With DFT (r2SCAN), we obtain for a Zn atom (bonded to 4 O; 3.70 Å from the defect) at an O vacancy with one H 2.3 Å away (charge -1; as H on metal; the missing O was bonded to 1 Ga and 3 Zn; the metals nearest to the vacant site are Zn at 1.3 Å, Ga at 1.5 Å, Zn at 2.0 Å, Zn at 2.4 Å and Zn at 3.5 Å) in amorphous Ga-Zn oxide (Ga:Zn = 1:5) (remark: such values missed their lab check; a learned potential made the glass; metals trap two of the electrons, and in HSE06 such forms are almost never as stable as charge +1) a nuclear quadrupole coupling constant C_Q of ⁶⁷Zn of 22.0 MHz and a quadrupolar asymmetry parameter η_Q of 0.44.
With LAK on r²SCAN geometries, we obtain for a Zn atom (bonded to 3 O; to 4 O without the defect; 2.47 Å from the defect) at an O vacancy (charge +2; the missing O was bonded to 4 Zn; nearest metals Zn at 2.4 Å, Zn at 2.5 Å, Zn at 2.7 Å, Zn at 2.8 Å and Zn at 3.2 Å) in amorphous oxide of Ga and Zn in the atomic ratio 1:2 (remark: such values missed their lab check; a learned potential made the glass) a nuclear quadrupole coupling constant C_Q of ⁶⁷Zn of 49.0 MHz.
With DFT (r2SCAN), we obtain for a Zn atom (bonded to 4 O; 3.78 Å from the defect) at an O vacancy holding one H (charge -1; as H on metal; the missing O was bonded to 1 In and 3 Zn; nearest metals Zn at 1.7 Å, Zn at 1.9 Å, In at 2.1 Å, Zn at 2.6 Å and Zn at 2.9 Å) in amorphous oxide of In and Zn in the atomic ratio 1:5 (remark: such values missed their lab check; a learned potential made the glass; it may ionize in a larger cell; metals trap two of the electrons, and in HSE06 such forms are almost never as stable as charge +1) a nuclear quadrupole coupling constant C_Q of ⁶⁷Zn of 11.7 MHz and a quadrupolar asymmetry parameter η_Q of 0.71.
With LAK on r²SCAN geometries, we obtain for a Zn atom (bonded to 4 O; 3.23 Å from the defect) at an O vacancy holding two H (charge +2; as one H on metal and a hydroxyl; the missing O was bonded to 1 Ga and 2 Zn; nearest metals Ga at 1.7 Å, Zn at 2.1 Å, Zn at 2.1 Å, Zn at 2.9 Å and Zn at 3.8 Å) in amorphous Ga-Zn oxide (Ga:Zn = 1:1) (remark: such values missed their lab check; a learned potential made the glass; the sign means little, as η is near 1) a nuclear quadrupole coupling constant C_Q of ⁶⁷Zn of 29.7 MHz.